r2SCAN+rVV10 predicts that C2H4 adsorbed on a free sheet of graphene (coverage 0.77 per nm², intact) has a minimum nonbonded C(ads)···C(surf) distance of 3.36 angstrom, a largest Δd(C-H) on adsorption of 0.001 angstrom and a largest-magnitude change in C-C bond length on adsorption (signed) of 0.000 angstrom.